{"compound": "a-Ga-Zn-O (cation ratio Ga:Zn = 5:1)", "system": "H on metal at interstitial H (charge -1)", "method": "DFT-r2SCAN", "remark": "such values missed their lab check, which had only other elements; a learned potential made the glass; some sites include a lasting rearrangement of the glass; most sites probably have a lower form", "size of the quadrupole coupling C_Q of ²H (mean over 8 sites) [MHz]": 0.073, "size of the quadrupole coupling C_Q of ²H (lowest of 8 sites) [MHz]": 0.038, "size of the quadrupole coupling C_Q of ²H (highest of 8 sites) [MHz]": 0.115, "scatter (1σ) of the size of the quadrupole coupling C_Q of ²H (over 8 sites) [MHz]": 0.023}
{"compound": "single gas-phase pair of neutral Cd and Cs atoms", "system": "CM-frame energies, classical scattering off the repulsive wall of the lowest electronic state found", "method": "scalar-relativistic LDA", "remark": "not checked against measurements", "momentum-transfer cross section (at 100 eV) [Å²]": 5.65, "momentum-transfer cross section (at 300 eV) [Å²]": 3.62, "momentum-transfer cross section (at 1000 eV) [Å²]": 2.07, "momentum-transfer cross section (at 3000 eV) [Å²]": 1.11}